Formula; Space group; Case; Method; Remark; Result
amorphous indium-zinc oxide (1:2 In:Zn); -; "O atom (bonded to 1 In and 3 Zn; 3.60 Å from the defect) at interstitial H (charge -1; as a hydroxyl; nearest metals Zn at 2.2 Å, Zn at 2.4 Å, Zn at 2.5 Å, In at 2.7 Å and In at 2.7 Å)"; r²SCAN; "not checked against measurements; a learned potential made the glass; metals trap two of the electrons, and in HSE06 such forms are almost never as stable as charge +1; includes a lasting rearrangement of the glass; without the cell's charged background, about 0.2 eV higher per unit of positive charge; with the core hole its sign may differ"; "O 1s binding energy shift in the initial-state approximation, relative to the O mean in the pristine film -0.44 eV; initial-state oxygen 1s core-electron binding energy minus that of the same atom without the defect -0.43 eV"
wurtzite ZnO co-doped with Na (8.33% of cation sites) and In (8.33% of cation sites); -; 0 GPa, one Zn₄₀Na₄In₄O₄₈ quasirandom supercell, lowest of the unconstrained ferroelectric switching paths found, 48 formula units; r²SCAN+rVV10; not checked against measurements; transition-state energy for polarization switching, relative to the initial polar state 55.4 meV per formula unit
a-Si₃N₄ with NH₂ and NH surface densities of 4.3 and 4.3 nm⁻²; -; "band of the antisymmetric C-H stretch of CH3 bonded to N (the 3rd highest in wavenumber of 3 such; 3 modes per cell) at the reacting site after the step N-H* + Hf(NMe2)4 → N-Hf(NMe2)3* + HNMe2, 1.2 nm² surface cell"; GGA-PBEsol; "not checked against measurements; one small patch, and a learned potential made the glass; the product may have lower forms; rough, from few k-points"; in-plane infrared intensity Ix + Iy per cell 190 km/mol
solid Cu4Ni2(dmae)4(acac)2(OH)2Cl4; -; molecular crystal, sp. gr. P21/c, Z(primitive) = 2; rev-vdW-DF2; the crystal's electronic state is unsure; "mass density 1.700 g cm⁻³; unit-cell length along the unique axis 10.611 Å"
initially bare (110)-oriented rutile TiO₂ after replacement of 5.2 × 10¹⁴ O atoms/cm² with 2 Br per atom removed; -; removal of one surface atom as TiBr4(g), 1.15 nm² supercell; RPBE//r²SCAN+rVV10; "not checked against measurements; a rebuilt layer, which a real surface needn't reach; an upper bound; sensitive to the slab's thickness"; ΔE_rem (minimum over sites found, any ligands supplied by the surface) -1.45 eV
amorphous indium-gallium oxide (2:1 In:Ga); -; "O atom (bonded to 3 In and 1 Ga; 3.83 Å from the defect) at interstitial H (charge -1; as H on metal; nearest metals Ga at 1.7 Å, In at 2.2 Å, In at 2.8 Å, Ga at 2.9 Å and Ga at 3.1 Å)"; LAK on r²SCAN geometries; "such values missed their lab check; a learned potential made the glass; the structure isn't a minimum in HSE06; usually not the lowest form at this charge"; C_Q(¹⁷O) -0.96 MHz
cleavage of the Nb-N bond by aqueous F⁻ in the NbO(OH)₂-NHNbO(OH)₂ cluster model of an oxidized Nb nitride surface; -; 3 additional explicit waters, etchant concentration 1 mol/L, via initial coordination of the entering group to the metal; LC-ωPBE-D3(BJ)/SMD//B3LYP-D4; "this method missed its lab check; the change with temperature is unreliable; the metal has fewer neighbors than in many solids, so may react far more easily than its film; the metal may hold too few waters; ωB97M-V's barriers on metals are below measured ones; forms with a further bridge, which can be much lower, were left out"; per-bond log10 TST rate (rate in s⁻¹) for 1 M etchant at T = 80 °C 8.8
amorphous In-Ga-Zn-O (In:Ga:Zn = 1:2:1); -; "O atom (bonded to 3 In and 1 Zn; 3.42 Å from the defect) at an O vacancy (charge 0; the missing O was bonded to 1 In and 2 Zn; nearest metals Zn at 1.6 Å, In at 1.6 Å, Zn at 1.9 Å, Ga at 3.4 Å and Ga at 3.6 Å)"; HSE06 on r²SCAN geometries; "such values missed their lab check; a learned potential made the glass"; C_Q(¹⁷O) -1.07 MHz
Si; P6₃/mmc; hexagonal-diamond structure, in tension along [0001], other stresses relaxed; r²SCAN; -; "true stress σ at a tensile strain of 1% 2.14 GPa; true stress σ at a tensile strain of 2.5% 5.19 GPa; true stress σ at a tensile strain of 5% 9.82 GPa; true stress σ at a tensile strain of 7.5% 13.8 GPa; true stress σ at a tensile strain of 10% 17.1 GPa; true stress σ at a tensile strain of 12.5% 19.5 GPa"
rutile SnO2; P42/mnm; Ag on Sn's site, net spin 1 μB at charge 0 and 2 μB at charge -1; r²SCAN + one-dimensional multiphonon theory with HSE06 coupling; "from an extrapolated curve; other routes probably dominate; such values missed their lab check badly, and real capture can be far faster"; direct multiphonon hole capture cross-section at 300 K, charge state -1 2e-18 cm²
rutile GeO2; P42/mnm; Os on Ge's site, net spin 2 μB at charge 0 and 1 μB at charge -1; r²SCAN; "one charge would lose its carrier to a band; this method missed its lab check"; "acceptor ionization energy (0/-) 2.96 eV; (0/-) acceptor level below the conduction band -0.45 eV"
ferroelectric LiNbO₃; -; Re_Nb; r²SCAN; -; "net atomic charge of Re from Bader analysis, defect charge state +2 3.15 e; net atomic charge of Re from Bader analysis, defect charge state +1 2.90 e; net atomic charge of Re from Bader analysis, defect charge state 0 2.65 e; net atomic charge of Re from Bader analysis, defect charge state -1 2.38 e"
interphase-boundary diffusion of P along coincidence-matched Rh(111)/β-Si₃N₄(0001); -; 25:3 coincidence cell, rotation angle 30°, Si₃N₄ strained by 2% and 2%; r²SCAN; "this method missed its lab check; an idealized interface"; E_segr vs the solute in its ground-state site in bulk Rh (<0 = bound) -1.88 eV
reaction MoCp(CO)2(NO)* + O* → Mo(cyclo[CCHCHCHCH])(CO)2(NO)* + OH* on Mo(111); -; -; harmonic transition-state theory on rev-vdW-DF2; "this method missed its lab check on barriers; an adsorbate's ring lies on the surface, and has nearly left its metal; further bonds break past the saddle"; "log10 of the forward rate constant in site⁻¹ s⁻¹ at 200 °C and unit coverages 1.4; log10 of the forward rate constant in site⁻¹ s⁻¹ at 300 °C and unit coverages 3.4; log10 of the forward rate constant in site⁻¹ s⁻¹ at 400 °C and unit coverages 4.8"
CH₃CH₂I(ads) → CH₂CH₂I(ads) + H(ads) on Ru(0001) at a F precoverage of 11.8 nm⁻²; -; supercell area of 1.02 nm²; optB88-vdW//rev-vdW-DF2; not checked against measurements; ΔE_rxn (species adsorbed separately) 1.83 eV
transition state of the gas-phase protolysis Sc(Me-amd)Cp2 + HCl → ScCp2Cl + HMe-amd; -; "singlet path, step 2 of 2; HMe-amd: N,N'-dimethylacetamidine, Me-amd: N,N'-dimethylacetamidinate"; ωB97X-D3(BJ); -; "hydrogen–nitrogen distance for the bond that the reaction forms 1.07 Å; Mayer bond order (MBO) of the H–N bond created during the reaction 0.71"